Simulation summary

Crystal; Symmetry; System; experimental value; Theory; Result
Cl6NiRbW; P3m1; -; -; r2SCAN+U+rVV10; average volume per atom 28.2 Å³ per atom
Cr2CuO4; I4_1/amd; transition: Curie; Cr2CuO4 (spinel): Curie-Weiss temperature -600 K; r2SCAN+U linear response; Curie-Weiss temperature from linear response -172 K
NaSbO3; Im-3; -; NaSbO3 (R-3): density 4.8 g/cm³ (powder, commercial grade, about 95% pure); r2SCAN; "mass density 5.59 g cm⁻³; ΔE vs. competing phases 64 meV atom⁻¹; energy of cohesion 4.15 eV/atom"
RbTlS; Pnma; -; -; r2SCAN+rVV10; "shear modulus 11 GPa; modulus of elasticity 27 GPa"